First-principles data

compound & space group & system & theory & remark & result \\
\hline
GaB$_2$N$_2$As & No. 8 & (001) plane strained biaxially by +2.4% & DFT-LDA & doubtful & hole mass (harmonic mean over directions) 0.313 m_e \\
GaGeTe & - & 2D slab & GGA-PBE & - & hole mass (harmonic mean over directions) 1.388 m_e; mean in-plane Young's modulus of the sheet 90.01 N/m \\
K2TaNbO6 & Fm-3m & - & SCAN & doubtful & hole mass (harmonic mean over directions) 1.474 m_e \\
Cu4In3ScO8 & P2/m & on the lattice of Cu4In3GaO8 & GGA-PBEsol & doubtful & hole mass (harmonic mean over directions) 2.795 m_e \\
SnHfO$_4$ & No. 65 & - & SCAN & - & hole mass (harmonic mean over directions) 1.746 m_e \\
ordered Zn$_{0.5}$Cd$_{0.5}$S$_{0.5}$Se$_{0.5}$ & No. 6 & uniaxial [010] strain of +2%, laterally clamped & GLLB-SC & - & hole mass (harmonic mean over directions) 0.328 m_e \\
K3Sb & P63/mmc & - & rSCAN & doubtful & hole mass (harmonic mean over directions) 1.471 m_e \\
InSc$_5$N$_6$ & No. 10 & uniaxial [010] strain of -1% & r²SCAN & - & hole mass (harmonic mean over directions) 0.442 m_e; energy relative to the unstrained cell 1.430 meV/atom; uniaxial stress, positive in tension -3.983 GPa \\